Computed values

According to r2SCAN meta-GGA, Ta at the grain boundary of a Σ3 (112)[1-10] symmetric tilt bicrystal of fcc Ir (taking the place of iridium atoms, 1.38 solute atoms per square nanometre) (remark: the solute's site lies off the boundary plane) has a minimum Ta-Ir distance of 2.69 Å, a QTAIM (Bader) atomic charge of the Ta solute of 1.76 e and a grain boundary expansion relative to the clean boundary, measured along the boundary normal of 0.02 Å.